| Compound | Case | Functional | Remark | Isotropic ⁷⁵As hyperfine coupling a [MHz] | Axial ⁷⁵As hyperfine coupling b (A∥ = a + 2b) [MHz] |
|---|---|---|---|---|---|
| zinc blende GaAs | Ga–N defect pair (Ga_As–N_As), charge -1, spin 1/2, about C1 symmetry, nucleus: As with 4 Ga at 2.45 to 2.50 Å, 4.0 Å from the atom with the most spin | r2SCAN on HSE06 geometries | the isotropic part lacks core polarization; in a test radical the isotropic part was over 25% off the all-electron value | 63.2 | 19.2 |